Calculations on Li2CuO2 (Immm) with r2SCAN meta-GGA yield a Bader charge of O of -1.40 e.
Calculations on Li3AuO3 (P42/mnm) with r2SCAN meta-GGA yield a Bader charge of O of -1.23 e.
With r2SCAN meta-GGA, we obtain for Tc7MoLi9O32 (Amm2) a Bader charge of O of -0.91 e.
Calculations on TcLiO4 (Cmcm) with r2SCAN meta-GGA yield a Bader charge of O of -0.88 e.
With r2SCAN meta-GGA, we obtain for MoLi2O4 (C2/c) a Bader charge of O of -1.15 e.